Si(111) surface with each topmost Si atom bonded to one F atom, etch step (*Si)SiF3 + H2O(g) → *SiH + SiF3(OH)(g) (H2O breaking the last Si-Si back bond; once the site has reacted with 2 F2), 1.15 nm² surface cell; r2SCAN+rVV10 (remark: an adsorbed atom starts beneath the surface; may include the relief of strain in an etched pit; other bonds change too); Δμ per cell along the outward normal (final minus initial surface, any gaseous product removed) 0.10 e Å